BiSnSe₂Br (C2/m) by r²SCAN+rVV10 -> magnetization M 0.00 μB/atom
YSc₂Te₃ (P6₃/mmc) by r²SCAN, for the best-conducting or the mean polarisation -> energy of the first plasmon for the polarisation of highest conductivity or averaged over polarisations 16.83 eV